First-principles data

a-InGaO (In:Ga = 3:1), Ga atom (neighbours O at 1.86, 1.98, 1.98, 1.98 and 2.03 Å; nearest metal In at 2.83 Å), pristine structure from quench run 7 by r2SCAN ΔSCF (remark: not checked against measurements; a learned potential made the glass) => core-level Ga 2p binding-energy shift (relative to its element's mean in the defect-free film) 0.21 eV
TS2 of the F⁻-mediated Si-Si bond cleavage in water for the silicon model cluster Si(OH)3-SiH2SiH3, 3 further explicit waters, etchant at 1 mol/L, associative path; at this point: Si-Si breaks by ωB97M-V/SMD//B3LYP-D4 => Si-Si Wiberg bond order (bond to the leaving group) 0.33, intrinsic atomic orbital charge on the central Si 1.86 e, intrinsic atomic orbital charge on the leaving Si -0.30 e
O loss from adsorbed HCHO to give CH2* and O* on Ir(111) after preadsorption of 1.9 C5H5 per nm², supercell area of 1.61 nm² by harmonic transition-state theory on r2SCAN+rVV10//rev-vdW-DF2 (remark: the same calculation in rev-vdW-DF2 missed its lab check on clean surfaces' barriers; the layer has a lower arrangement that the search missed; any barrier to entering the layer is left out) => log10 of the reaction probability per collision from the gas (300 °C, if the layer doesn't block it) -2.7
gaseous InH(NH2), name: amidohydridoindium by binary-encounter-Bethe (BEB) theory on G0W0 levels//ωB97X-D3(BJ) (remark: this method missed its lab check) => peak total electron-impact ionization cross section 8.11 Å²
Al0.75Sc0.25N:Ca,Hf (4.17 and 4.17 cat%, respectively), layered hexagonal structure with the layers fixed flat, fully relaxed, single Al32Sc12Hf2Ca2N48 SQS by r2SCAN (remark: the same calculation in HSE06 missed its lab check) => calculated band gap (counting any defect levels) 2.09 eV
the reaction Ni(CH2CHCH2)(Cp)* → Ni(CH2CHCH2)* + (Cp)* on Ni-terminated δ-Ni2Si(100) (axes b < a < c) precovered with 13.4 Si per nm², 1.05 nm² cell by RPBE//rev-vdW-DF2 (remark: the surface itself rearranges; DFT didn't follow the whole path) => activation barrier from the adsorbed reactant 0.56 eV
Pca2₁ HfO2 with an uncompensated oxygen-vacancy concentration of 3.12% of the O sublattice, (111) film, 0% biaxial strain, Hf32O62 supercell, uniform polarization reversal via the tetragonal phase by HSE06 on r2SCAN+rVV10 geometries (remark: not checked against measurements) => switching barrier 76.0 meV per formula unit
hydroxylated monoclinic HfO2(-111), with 2.3 terminal OH and 2.3 bridging OH per nm², C atom (in C8H21HfN2O; bonded to 2 H, N and C; one of 4 alike) of the adsorbed product of the step O-Hf(NEt2)3* + H2O → O-Hf(NEt2)2(OH)* + HNEt2 (earlier: Hf(NEt2)4 binds at O-H and loses NEt2 as HNEt2), coverage 0.76 per nm² by PBEsol ΔSCF on r2SCAN+rVV10 geometries (remark: not checked against measurements; the product may have lower forms) => core-level C 1s binding-energy shift (relative to C bonded to 2 H, N and C in gaseous Hf(NEt2)4, a mean over 8 such atoms) 0.04 eV
amorphous In-Zn oxide (In:Zn = 1:5), Zn atom (bonded to 4 O; 3.26 Å from the defect) at interstitial H (charge -1; as H on metal; nearest metals Zn at 1.6 Å, In at 1.9 Å, Zn at 2.2 Å, Zn at 3.1 Å and In at 3.2 Å) by HSE06 on r2SCAN geometries (remark: such values missed their lab check; a learned potential made the glass; usually not the lowest form at this charge; includes a lasting rearrangement of the glass) => quadrupole coupling C_Q of ⁶⁷Zn -20.7 MHz
the aqueous cleavage of the Si-Ge bond of Si(GeH3)(OH)F-GeH3 (a cluster model of SiGe) by OH⁻, 3 further explicit waters, etchant at 1 mol/L, associative path by ωB97M-V/SMD//B3LYP-D4 (remark: this method missed its lab check) => Gibbs energy of the reactant complex relative to the separated reactants (25 °C) -21.1 kJ/mol, Gibbs energy of the first transition state relative to the separated reactants (Si-O forms and 2 H transfers, 25 °C) 22.3 kJ/mol, Gibbs energy of the first intermediate relative to the separated reactants (adduct, 25 °C) -26.7 kJ/mol, Gibbs energy of the second transition state relative to the separated reactants (Si-Ge breaks, 25 °C) -23.1 kJ/mol, Gibbs energy of the second intermediate relative to the separated reactants (with the bond broken and a new group on the center, 25 °C) -47.3 kJ/mol, Gibbs energy of the third transition state relative to the separated reactants (H transfer, 25 °C) -39.8 kJ/mol
(0001)-oriented α-Al2O3 with its surface hydroxylated to 15.3 bridging OH per nm², C atom (in a molecule with no bond to the surface; bonded to H and 2 N; C-N 1.33 to 1.34 Å) of intact adsorbed 1,2,4-triazole, adsorption density 0.73 nm⁻² by PBEsol ΔSCF on r2SCAN+rVV10 geometries (remark: not checked against measurements) => core-level C 1s binding-energy shift (relative to C bonded to H and 2 N in gaseous triazole, 1.32 and 1.34 Å from its heavy neighbours) -1.52 eV
the gas-phase dissociative ionization e⁻ + MnBr(CO)3 → MnBr(CO)2 + CO⁺ + 2 e⁻ by CCSD(T)//ωB97X-D3(BJ) (remark: not checked against measurements; some of this molecule's thresholds have a large triples correction) => thermochemical threshold energy at 0 K 15.23 eV